- Al2MoNb3C2 in P3m1, (11-20)-oriented surface, 6.1 Å thick film: DFT (r2SCAN) mean distance to the nearest neighbour 2.221 Å, distance between the film's outermost nuclei 4.684 Å, shortest distance between two atoms 1.981 Å
- VTaCSe2 in P3m1, sheet, 2 layers: r2SCAN+D3(BJ) mean distance to the nearest neighbour 2.311 Å, height between the outermost atoms 14.56 Å, mean spacing of the layers 8.883 Å
- LaCrAs2 in R-3m, (11-20) surface, 4.0 Å film: DFT (r2SCAN) mean distance to the nearest neighbour 2.568 Å, distance between the film's outermost nuclei 2.248 Å, shortest distance between two atoms 2.455 Å
- SnAg4Pd in C2/m, (110)-oriented surface, 7.6 Å thick film: DFT (r2SCAN) mean distance to the nearest neighbour 2.761 Å, distance between the film's outermost nuclei 6.032 Å, shortest distance between two atoms 2.749 Å
- Sn2In2Mg5 in C2/m, (001)-oriented surface, 12.4 Å thick film: DFT (r2SCAN) mean distance to the nearest neighbour 3.046 Å, distance between the film's outermost nuclei 10.83 Å, shortest distance between two atoms 2.986 Å
- In3Rh2La3 in P-62m, (10-10)-oriented surface, 13.2 Å thick film: DFT (r2SCAN) mean distance to the nearest neighbour 2.864 Å, distance between the film's outermost nuclei 12.34 Å, shortest distance between two atoms 2.712 Å
- NiMgO3 in Pnma, (001)-oriented surface, 7.3 Å thick film: DFT (r2SCAN) mean distance to the nearest neighbour 1.867 Å, distance between the film's outermost nuclei 6.522 Å, shortest distance between two atoms 1.766 Å
- ZnNi4O5 in Immm, (001)-oriented surface, 14.6 Å thick film: DFT (r2SCAN) (remark: not the ground state) mean distance to the nearest neighbour 2.051 Å, distance between the film's outermost nuclei 13.22 Å, shortest distance between two atoms 1.990 Å
- Nb2CN in P-6m2, (11-20)-oriented surface, 7.5 Å thick film: DFT (r2SCAN) mean distance to the nearest neighbour 2.098 Å, distance between the film's outermost nuclei 6.072 Å, shortest distance between two atoms 1.986 Å
- Sn4Cu in P4/nbm, (101)-oriented surface, 4.3 Å thick film: DFT (r2SCAN) mean distance to the nearest neighbour 2.605 Å, distance between the film's outermost nuclei 3.056 Å, shortest distance between two atoms 2.568 Å
- AcOCl in P4/nmm, (100)-oriented surface, 10.5 Å thick film: hybrid DFT (HSE06) mean distance to the nearest neighbour 2.653 Å, distance between the film's outermost nuclei 8.488 Å, shortest distance between two atoms 2.339 Å
- B3NPAs in Cm, (010) surface, 7.4 Å film: DFT (r2SCAN) mean distance to the nearest neighbour 1.709 Å, distance between the film's outermost nuclei 6.537 Å, shortest distance between two atoms 1.435 Å
- Ga5Co2La in Immm, (100)-oriented surface, 6.0 Å thick film: DFT (r2SCAN) mean distance to the nearest neighbour 2.442 Å, distance between the film's outermost nuclei 4.394 Å, shortest distance between two atoms 2.287 Å
- LaPtAl in Pnma, (001) surface, 11.7 Å film: DFT-PBEsol mean distance to the nearest neighbour 2.682 Å, distance between the film's outermost nuclei 10.74 Å, shortest distance between two atoms 2.560 Å
- Sc2As2STe5, two-dimensional crystal: DFT (r2SCAN) mean distance to the nearest neighbour 2.644 Å, height between the outermost atoms 7.019 Å, lattice constant a 3.975 Å, lattice constant b 7.123 Å, mean distance from As to its 6 nearest neighbours 2.988 Å
- BiAu, (10-10)-oriented film, approximately 12 Å thick, with Sn on the outermost Bi sites: DFT-PBEsol mean distance to the nearest neighbour 2.824 Å, height between the outermost atoms 9.867 Å, distance from a replaced site to the nearest atom of the rest of the film 2.836 Å
- ZnLa2Si in P2_1/m, (010)-oriented surface, 10.3 Å thick film: DFT (r2SCAN) mean distance to the nearest neighbour 2.819 Å, distance between the film's outermost nuclei 8.380 Å, shortest distance between two atoms 2.495 Å
- In5Ti2Zr in I4/mmm, (100)-oriented surface, 10.6 Å thick film: DFT (r2SCAN) mean distance to the nearest neighbour 2.932 Å, distance between the film's outermost nuclei 8.993 Å, shortest distance between two atoms 2.792 Å
- CuNi in P6_3/mmc, (10-10)-oriented surface, 8.6 Å thick film: DFT-PBEsol mean distance to the nearest neighbour 2.425 Å, distance between the film's outermost nuclei 7.354 Å, shortest distance between two atoms 2.353 Å
- Al3ZnCo2 in P4/mmm, (110)-oriented surface, 4.0 Å thick film: DFT (r2SCAN) mean distance to the nearest neighbour 2.486 Å, distance between the film's outermost nuclei 2.662 Å, shortest distance between two atoms 2.451 Å
- VTi3C2N2 in Cm, (010)-oriented surface, 4.5 Å thick film: DFT (r2SCAN) mean distance to the nearest neighbour 1.984 Å, distance between the film's outermost nuclei 3.196 Å, shortest distance between two atoms 1.900 Å
- Ga2IrSc in P2_1/m, (001)-oriented surface, 14.4 Å thick film: DFT (r2SCAN) mean distance to the nearest neighbour 2.587 Å, distance between the film's outermost nuclei 12.29 Å, shortest distance between two atoms 2.517 Å
- La4YGa5 in P4/mmm, (110) surface, 7.8 Å film: DFT (r2SCAN) mean distance to the nearest neighbour 3.165 Å, distance between the film's outermost nuclei 5.598 Å, shortest distance between two atoms 3.001 Å
- PdCoTiZr, (110)-oriented film, approximately 8 Å thick, indexed in the ordered unit cell, with Fe on the outermost Co sites: DFT-PBEsol mean distance to the nearest neighbour 2.509 Å, height between the outermost atoms 6.386 Å, distance from a replaced site to the nearest atom of the rest of the film 2.306 Å